Relaxed structures from a DFT study of interstitial H near the interface of SiO2 on the polar faces of 4H-SiC (model 3)

They can include metastable forms and reference structures, such as a clean host or a free molecule. Learned potentials proposed many of the starting structures, and made any amorphous part.

A periodic cell (C182H17O124Si238, charge -1), relaxed in HSE06:
561
Lattice="10.6704 11.089 0 -11.524 11.089 0 -0.2774 0.1456 26.3739" pbc="T T T"
C 4.117 4.497 0.609
C 3.268 7.489 0.589
C 3.684 15.582 0.617
C 2.844 18.57 0.593
C -0.972 3.015 0.737
C -5.593 9.643 0.688
C 5.504 9.65 0.684
C -3.496 11.877 0.682
C 7.602 11.881 0.676
C -6.499 12.615 0.707
C 4.596 12.616 0.711
C -1.399 14.103 0.74
C -4.392 14.855 0.683
C 6.699 14.853 0.688
C 0.034 0.055 0.753
C 1.953 2.184 0.753
C 1.149 5.222 0.751
C -1.806 5.969 0.797
C -4.791 6.709 0.771
C 6.308 6.712 0.765
C 0.328 8.174 0.799
C -2.589 8.981 0.82
C 8.509 8.98 0.821
C -8.689 10.412 0.836
C 2.406 10.414 0.838
C -0.394 11.144 0.757
C 1.525 13.273 0.758
C 0.721 16.31 0.755
C -2.232 17.057 0.8
C -0.097 19.262 0.799
Si -7.815 13.842 1.243
Si 0.722 3.499 1.346
Si -2.255 4.244 1.329
Si 2.86 5.743 1.27
Si -6.091 7.939 1.311
Si 5.006 7.944 1.305
Si -6.915 10.885 1.289
Si 4.181 10.887 1.292
Si -1.757 12.354 1.286
Si 9.341 12.356 1.284
Si -4.792 13.118 1.318
Si 6.304 13.116 1.32
Si 3.281 13.839 1.251
Si 0.295 14.587 1.35
Si -2.68 15.333 1.331
Si -5.68 16.073 1.309
Si 5.413 16.071 1.315
Si 2.432 16.828 1.276
Si -0.11 6.457 1.375
Si -3.074 7.205 1.355
Si 2.024 8.661 1.38
Si -0.873 9.447 1.417
Si -3.926 10.182 1.376
Si 7.172 10.185 1.372
Si -0.537 17.546 1.378
Si -3.499 18.295 1.355
Si 1.599 19.748 1.378
Si -1.299 20.536 1.415
Si -9.902 11.635 1.627
Si 1.194 11.634 1.63
C 0.743 3.499 3.233
C -2.248 4.238 3.219
C 2.881 5.732 3.178
C -3.085 7.217 3.235
C -6.093 7.941 3.203
C 5.005 7.943 3.198
C -3.935 10.162 3.244
C 7.163 10.164 3.24
C -6.933 10.888 3.201
C 4.164 10.888 3.202
C -1.798 12.365 3.205
C 9.299 12.366 3.203
C -4.801 13.112 3.203
C 6.297 13.11 3.204
C 3.291 13.85 3.172
C -7.806 13.851 3.167
C 0.316 14.588 3.237
C -2.674 15.327 3.221
C -5.669 16.07 3.195
C 5.426 16.069 3.2
C 2.454 16.82 3.183
C -3.511 18.306 3.235
C -0.102 6.46 3.254
C 2.036 8.667 3.262
C -0.924 9.427 3.288
C -0.528 17.549 3.257
C 1.61 19.755 3.263
C -1.35 20.516 3.288
C -9.913 11.633 3.415
C 1.184 11.632 3.418
Si 2.455 4.003 3.831
Si -3.526 5.475 3.842
Si 4.579 6.217 3.833
Si 6.72 8.434 3.849
Si -3.089 13.599 3.841
Si 8.009 13.599 3.841
Si -6.092 14.346 3.823
Si 5.005 14.344 3.825
Si 2.027 15.091 3.835
Si -3.953 16.565 3.841
Si 4.152 17.305 3.837
Si 0.308 1.794 3.909
Si -0.536 4.737 3.864
Si 1.607 6.945 3.874
Si -1.375 7.696 3.884
Si -4.378 8.432 3.853
Si -7.358 9.17 3.865
Si 3.738 9.169 3.864
Si -2.222 10.653 3.877
Si 8.876 10.654 3.876
Si -5.227 11.388 3.851
Si 5.87 11.386 3.852
Si -8.183 12.139 3.889
Si 2.914 12.137 3.893
Si -0.12 12.882 3.913
Si -0.963 15.826 3.866
Si 1.18 18.034 3.875
Si -1.802 18.786 3.884
Si 0.338 20.976 3.949
Si 0.764 9.886 3.951
C 2.46 4.002 5.729
C -3.522 5.476 5.734
C 4.584 6.218 5.725
C -4.379 8.428 5.742
C 6.722 8.43 5.736
C -5.226 11.384 5.74
C 5.871 11.383 5.741
C -3.09 13.602 5.736
C 8.008 13.601 5.735
C -6.085 14.346 5.718
C 5.013 14.345 5.72
C 2.033 15.089 5.734
C -3.95 16.565 5.733
C 4.157 17.306 5.729
C 0.318 1.787 5.783
C -0.528 4.74 5.753
C 1.609 6.952 5.761
C -1.38 7.696 5.769
C -7.36 9.174 5.756
C 3.737 9.174 5.754
C 0.758 9.901 5.818
C -2.232 10.649 5.763
C 8.867 10.648 5.763
C -8.197 12.136 5.771
C 2.9 12.134 5.774
C -0.109 12.876 5.788
C -0.954 15.829 5.756
C 1.183 18.041 5.764
C -1.806 18.785 5.769
C 0.333 20.99 5.818
Si 0.756 3.514 6.384
Si -2.234 4.244 6.36
Si 2.885 5.722 6.378
Si -0.097 6.465 6.393
Si -3.09 7.2 6.37
Si -6.085 7.936 6.372
Si 5.016 7.937 6.367
Si 2.039 8.669 6.415
Si -0.957 9.416 6.412
Si -3.943 10.149 6.371
Si 7.155 10.148 6.37
Si -6.928 10.895 6.384
Si 4.169 10.892 6.388
Si -9.915 11.643 6.406
Si 1.182 11.64 6.41
Si -1.814 12.373 6.385
Si 9.285 12.374 6.384
Si -4.804 13.112 6.351
Si 6.295 13.11 6.351
Si -7.785 13.866 6.372
Si 3.313 13.861 6.372
Si 0.329 14.602 6.388
Si -2.664 15.333 6.358
Si -5.663 16.074 6.352
Si 5.437 16.072 6.351
Si 2.459 16.81 6.377
Si -0.524 17.554 6.389
Si -3.518 18.29 6.367
Si 1.613 19.759 6.411
Si -1.382 20.505 6.413
C -2.225 4.248 8.235
C -3.084 7.203 8.248
C 5.018 7.936 8.242
C -4.806 13.108 8.229
C 6.293 13.107 8.229
C -7.792 13.864 8.249
C 3.305 13.86 8.248
C -2.654 15.337 8.235
C -5.665 16.075 8.233
C 5.435 16.073 8.232
C -3.509 18.292 8.246
C 0.761 3.511 8.264
C 2.882 5.726 8.26
C -0.09 6.476 8.274
C -6.088 7.933 8.257
C 2.035 8.673 8.294
C -0.957 9.423 8.292
C -3.943 10.14 8.254
C 7.158 10.14 8.253
C -6.936 10.892 8.262
C 4.161 10.889 8.264
C -9.919 11.643 8.295
C 1.178 11.64 8.299
C -1.81 12.369 8.256
C 9.29 12.369 8.255
C 0.335 14.601 8.273
C 2.456 16.812 8.263
C -0.516 17.564 8.275
C 1.609 19.763 8.296
C -1.379 20.509 8.3
Si -3.939 3.753 8.833
Si -4.372 14.844 8.833
Si 2.039 2.285 8.92
Si -0.949 3.004 8.874
Si 4.146 4.494 8.902
Si 1.18 5.236 8.914
Si -1.794 5.981 8.89
Si -4.787 6.712 8.865
Si 6.308 6.713 8.864
Si 3.318 7.441 8.916
Si 0.325 8.2 8.946
Si -2.654 8.915 8.919
Si -5.653 9.658 8.882
Si 5.445 9.656 8.882
Si -8.64 10.403 8.915
Si 2.456 10.394 8.932
Si -0.536 11.145 8.931
Si 10.562 11.147 8.929
Si -3.517 11.871 8.859
Si 7.582 11.87 8.859
Si -6.524 12.629 8.871
Si 4.575 12.621 8.871
Si 1.613 13.367 8.921
Si -1.379 14.091 8.872
Si 3.726 15.575 8.885
Si 0.754 16.327 8.911
Si -2.225 17.068 8.877
Si 2.88 18.526 8.92
Si -0.097 19.285 8.943
Si -3.081 20.004 8.918
C -0.95 2.99 10.749
C -3.935 3.754 10.691
C -4.78 6.715 10.738
C -3.523 11.859 10.727
C 7.578 11.859 10.727
C -6.534 12.626 10.75
C 4.565 12.62 10.75
C -1.377 14.083 10.747
C -4.365 14.846 10.691
C -5.198 17.804 10.738
C -0.115 0.065 10.836
C 4.128 4.504 10.785
C 1.165 5.216 10.79
C -1.769 5.987 10.764
C 3.346 7.447 10.791
C 0.309 8.234 10.838
C -2.649 8.906 10.829
C -5.659 9.65 10.763
C 5.45 9.654 10.764
C -8.644 10.405 10.806
C 2.449 10.386 10.817
C -0.546 11.159 10.838
C -9.48 13.374 10.825
C 1.617 13.374 10.824
C 3.717 15.577 10.774
C 0.75 16.33 10.806
C -2.203 17.073 10.758
C 2.87 18.521 10.825
C -3.067 19.993 10.827
C -0.09 19.299 10.859
Si -2.21 4.257 11.301
Si -5.223 4.985 11.294
Si -4.806 13.112 11.271
Si 6.293 13.11 11.271
Si -2.647 15.337 11.299
Si -5.667 16.077 11.294
Si 0.738 3.517 11.409
Si -3.066 7.154 11.428
Si -6.074 7.918 11.381
Si 5.032 7.922 11.381
Si -3.946 10.138 11.379
Si 7.155 10.141 11.378
Si -6.928 10.895 11.384
Si 4.16 10.882 11.386
Si 1.184 11.634 11.434
Si -9.918 11.651 11.434
Si -1.859 12.383 11.421
Si 9.238 12.386 11.421
Si 0.311 14.603 11.403
Si -3.5 18.246 11.428
Si 2.819 5.766 11.517
Si -0.038 6.497 11.493
Si 2.037 8.623 11.527
Si -9.048 8.698 11.485
Si -0.952 9.44 11.508
Si -7.767 13.885 11.463
Si 3.333 13.865 11.462
Si 2.445 16.791 11.467
Si -0.513 17.568 11.456
Si -1.376 20.528 11.507
H 1.656 6.975 12.164
C -2.194 4.254 13.122
C -5.245 4.99 13.106
C -4.807 13.088 13.078
C 6.288 13.09 13.078
C -2.614 15.348 13.119
C -5.662 16.078 13.108
C 0.709 3.525 13.293
C -6.074 7.883 13.253
C 5.029 7.885 13.258
C -3.959 10.113 13.252
C 7.144 10.114 13.251
C -6.906 10.883 13.266
C 4.198 10.892 13.269
C -9.919 11.682 13.315
C 1.175 11.691 13.318
C -1.915 12.397 13.346
C 9.183 12.397 13.344
C 0.281 14.617 13.282
C -0.114 6.482 13.413
C -3.082 7.11 13.351
C -9.016 8.727 13.419
C -7.725 13.865 13.443
C 3.368 13.876 13.441
C 2.436 16.771 13.425
C -0.488 17.584 13.373
C -3.495 18.198 13.352
C 2.897 5.643 13.485
C 2.094 8.777 13.467
C -0.944 9.465 13.474
C -1.369 20.554 13.466
Si 0.238 1.805 13.835
Si -2.82 2.661 13.841
Si -4.36 8.354 13.825
Si 6.74 8.356 13.83
Si -5.199 11.426 13.759
Si 5.9 11.428 13.758
Si -0.188 12.893 13.83
Si -3.242 13.748 13.841
Si 4.205 17.23 13.848
Si -0.595 4.764 13.894
Si -3.564 5.268 13.86
Si 4.642 6.136 13.866
Si 1.647 7.003 13.949
Si -7.242 9.164 13.949
Si -8.163 12.114 13.907
Si 2.932 12.115 13.907
Si -5.875 14.393 13.869
Si 5.22 14.393 13.87
Si -1.011 15.857 13.874
Si -3.988 16.355 13.862
Si 2.399 3.911 14.047
Si -1.4 7.686 14.02
Si 3.857 9.174 13.966
Si -2.318 10.664 13.985
Si 8.779 10.669 13.983
Si 1.962 15.009 14.025
Si 1.223 18.091 14.024
Si -1.811 18.778 14
Si -10.291 9.998 14.055
Si 0.809 10.008 14.075
C -3.941 3.734 15.084
C -4.358 14.82 15.084
O 0.087 1.859 15.448
O -5.075 11.65 15.376
O 6.035 11.652 15.374
O -0.339 12.978 15.442
O -0.898 4.799 15.53
O 4.927 5.961 15.473
H -1.45 7.684 15.503
O -4.394 8.254 15.451
O 6.73 8.268 15.456
O -8.105 11.924 15.531
O 2.99 11.939 15.532
O -1.316 15.937 15.507
O 4.423 17.025 15.461
H -1.824 18.75 15.483
O 1.743 7.201 15.633
O -6.87 9.14 15.582
O 4.255 9.151 15.595
O -2.642 10.683 15.62
O 8.469 10.686 15.619
O 2.054 3.61 15.677
O -10.084 10.238 15.703
O 0.982 10.283 15.725
O 1.62 14.743 15.659
O 1.343 18.291 15.664
H -3.936 3.728 16.168
H -4.356 14.815 16.168
Si -3.989 11.1 16.435
Si 7.122 11.107 16.433
Si 1.011 2.636 16.513
Si -5.546 8.742 16.471
Si 5.575 8.749 16.481
Si 0.585 13.757 16.503
Si -9.13 11.251 16.581
Si 1.96 11.279 16.587
Si -0.566 4.873 17.105
Si 4.728 6.066 17.058
Si -1.011 15.988 17.09
Si 4.282 17.135 17.054
Si 1.859 6.772 17.174
Si 1.437 17.855 17.217
O -4.8 9.947 17.259
O 6.323 9.956 17.267
O -9.829 12.519 17.329
O 1.28 12.567 17.328
O 3.188 5.91 17.446
O 0.015 3.418 17.519
O 0.61 5.86 17.497
O -5.88 7.529 17.486
O 5.247 7.542 17.505
O -3.615 12.276 17.459
O 7.49 12.291 17.451
O -0.423 14.538 17.498
O 0.159 16.979 17.495
O 2.749 16.973 17.479
O -8.379 10.531 17.806
O 2.715 10.559 17.809
O 5.074 15.947 17.788
O -6.023 15.957 17.801
O -1.749 5.48 18.04
O -2.195 16.593 18.023
O 1.822 7.859 18.384
O 1.404 18.943 18.416
Si -3.921 12.748 18.948
Si 7.182 12.75 18.943
O -4.49 14.257 18.991
O 6.615 14.26 18.994
Si -5.795 15.189 19.194
Si 5.308 15.189 19.192
Si -1.46 6.277 19.445
O -0.573 7.648 19.427
Si -8.514 10.537 19.416
Si 2.588 10.537 19.418
Si -1.892 17.368 19.441
O -1.005 18.742 19.432
O -7.049 14.263 19.63
O 4.053 14.267 19.633
Si 0.931 8.215 19.695
O -4.989 11.766 19.682
O 6.108 11.772 19.674
Si 0.495 19.31 19.716
O -9.932 9.83 19.836
O 1.173 9.826 19.833
O -2.529 12.689 19.776
O 8.575 12.672 19.767
O -7.262 9.627 19.918
O 3.843 9.622 19.909
O -2.914 6.709 19.982
O -3.34 17.783 20.003
O -8.459 12.032 20.056
O 2.646 12.029 20.067
O -5.087 5.219 20.321
O -5.519 16.298 20.334
O -0.696 5.198 20.396
O -1.112 16.274 20.361
O -5.22 7.869 20.499
O 5.883 7.861 20.516
Si -4.31 6.562 20.764
Si -7.674 13.27 20.755
Si 3.43 13.271 20.759
Si -4.741 17.638 20.781
Si -6.315 8.937 21.03
Si 4.785 8.936 21.027
O 1.386 7.62 21.147
O 0.947 18.716 21.167
Si -5.241 11.689 21.29
Si 5.861 11.69 21.283
Si 8.641 12.748 21.371
Si -2.471 12.777 21.381
O -5.504 10.158 21.74
O 5.595 10.16 21.733
O -6.498 12.623 21.663
O 4.611 12.631 21.664
O -1.633 3.144 21.807
Si -0.735 4.474 21.834
O -8.59 14.143 21.752
O 2.511 14.142 21.756
O -2.098 14.272 21.813
Si -1.163 15.581 21.816
O -7.274 8.132 22.04
O 3.823 8.141 22.041
O -1.406 11.75 22.013
O 9.692 11.702 21.998
O -3.922 12.332 21.972
O 7.185 12.322 21.965
O 2.808 5.705 22.098
O 2.373 16.789 22.095
O -3.964 6.394 22.34
Si 2.482 7.283 22.289
Si 2.054 18.367 22.296
O 0.712 4.149 22.442
O 0.277 15.227 22.423
O -4.4 17.455 22.357
Si 2.311 4.259 22.623
Si 1.875 15.343 22.621
O -1.473 5.478 22.839
O -1.87 16.635 22.794
O -2.346 9.648 23.278
O 8.779 9.601 23.277
Si -2.856 5.996 23.433
Si -3.267 17.065 23.43
Si 9.506 11.038 23.451
Si -1.599 11.073 23.459
O 2.031 7.607 23.85
O 1.611 18.681 23.86
O -11.221 11.044 24.123
O -0.131 11.051 24.127
O 2.719 4.189 24.204
O 2.267 15.279 24.206
O -2.408 7.285 24.278
O -2.884 18.343 24.319
Si -3.022 8.74 24.433
Si -3.457 19.818 24.438
O -3.418 4.974 24.519
O -4.626 8.613 24.547
O 6.461 8.652 24.532
O -2.505 11.929 24.476
O 8.587 11.884 24.462
O -3.749 15.97 24.486
O -6.242 15.235 24.619
O 4.82 15.156 24.637
O -7.117 9.089 24.697
O 3.968 9.114 24.695
O -5.132 11.088 24.683
O 5.938 11.132 24.688
O -4.414 13.505 24.681
O 6.769 13.544 24.672
O 4.073 6.408 24.768
O 3.655 17.471 24.771
Si 3.916 4.827 25.116
Si -7.916 7.715 25.058
Si 3.171 7.737 25.052
Si 3.476 15.891 25.122
Si -5.701 9.661 25.211
Si 5.384 9.691 25.206
Si -3.94 12.077 25.207
Si 7.164 12.089 25.199
Si -4.769 14.962 25.206
Si 6.312 14.967 25.213
Si -10.704 11.487 25.576
Si 0.392 11.49 25.58
O 1.362 1.968 25.727
O 0.936 13.059 25.732
O -2.541 9.414 25.81
O 8.558 9.404 25.811
O -9.356 10.556 25.803
O 1.738 10.557 25.804
H -1.215 3.184 26.014
H 0.816 5.36 26.027
H 6.05 6.86 26.045
H -6.768 12.743 25.984
H 4.324 12.746 25.987
H -1.641 14.272 26.017
H 0.39 16.447 26.032
H -2.053 6.134 26.082
H -5.05 6.853 26.051
H 0.049 8.332 26.076
H -2.478 17.22 26.086
H -0.376 19.418 26.077
